Simulation summary

- reaction AlH(iPr-amd)* → Al(iPr-amd)* + H* on Al-terminated Ni2Al3(10-11), iPr-amd: N,N'-diisopropylacetamidinate: optB88-vdW//rev-vdW-DF2 (remark: this method puts whole depositions too far uphill) reaction energy for separately adsorbed reactants and products 0.34 eV
- amorphous ternary oxide containing gallium and zinc in a mole ratio of 5 to 1, Ga atom (bonded to 4 O; 3.81 Å from the defect) at an O vacancy with one H 2.0 Å away (charge -1; as H on metal; the missing O was bonded to 3 Ga; the metals nearest to the vacant site are Ga at 1.2 Å, Ga at 1.5 Å, Ga at 2.9 Å, Ga at 3.3 Å and Ga at 3.5 Å): HSE06 on r2SCAN geometries (remark: such values missed their lab check; a learned potential made the glass; metals trap two of the electrons; includes a lasting rearrangement of the glass) C_Q (e²qQ/h) of ⁷¹Ga 12.8 MHz
- overall reaction WOCl4(g) + (4/3) NH3(g) → W(s) + (2/3) N2(g) + (1/2) O2(g) + 4 HCl(g): r2SCAN+rVV10//rev-vdW-DF2 (remark: this method missed its lab check, putting depositions too far uphill) reaction energy (electronic) 5.02 eV, reaction free energy at 200 °C with each gas at 1 bar 2.80 eV, reaction free energy at 300 °C with each gas at 1 bar 2.43 eV, reaction free energy at 400 °C with each gas at 1 bar 2.05 eV
- R3m γ-InSe with 6.25% Cl_Se (Cl concentration 1.1×10²¹ cm⁻³), bulk layered crystal, periodic array of neutral dopants, site beside 3 In (in its layer's upper half, along z), at the undoped r2SCAN+rVV10 lattice, no spin-orbit coupling: TASK on r2SCAN+rVV10 geometries (remark: not checked against measurements; its carriers are neither clearly free nor bound) energy shift of the top of the valence band on doping, with the cores of the host atoms lined up -0.125 eV, band-unfolding weight of the VBM state 94 %, chlorine character of the valence band edge 2.3 %, minority-minus-majority spin splitting of the valence band maximum (VBM) 0.029 eV